First-principles data

r2SCAN predicts that Sc2C3N6 (C2/m) has a conduction-band effective mass of 0.85 m_0. PBEsol gives the Ti-Pt-Ni-Cd compound TiPtNiCd (I-4m2) a DOS within ~0.4 eV of EF of 0.762 states/eV per atom. r2SCAN gives MgCdTeSe (Cm) (superlattice with a 2 + 2 repeat) an E_f of -0.84 eV atom⁻¹. LAK predicts that the Hf-Fe-Ir compound Hf2FeIr (Fm-3m) has an average volume per atom of 17.2 Å^3/atom. HSE06 predicts that BaZn2Bi2 (I4/mmm) has a DOS within ~0.4 eV of EF of 0.221 states/eV per atom. r2SCAN gives Nb2AlGa (I-4m2) (1 + 1 superlattice) an average volume per atom of 16.7 Å^3/atom. r2SCAN+rVV10 gives cesium rhodium sulfide (CsRhS2) (R-3m) a conduction-band effective mass of 0.42 m_0. PBEsol predicts that sodium thulium sulfide (NaTmS2) (R-3m) has a net spin moment of 0.49 μ_B/atom. WC gives NbWB4 (R-3m) (2 + 2 superlattice) a DOS within ~0.4 eV of EF of 0.259 states/eV per atom. HSE06 predicts that AgPtB (P-6m2) (2 + 2 superlattice) (remark: doubtful: it includes the strain energy of another functional's geometry) has an E_f of 0.28 eV atom⁻¹. r2SCAN gives BaPdRuSiGe (C222) (2 + 2 superlattice) an average distance d_avg from Si to the 4 nearest atoms of 2.377 angstrom. HSE06 gives Pt2Mo-type MoNi2 an incompressibility of 260 GPa.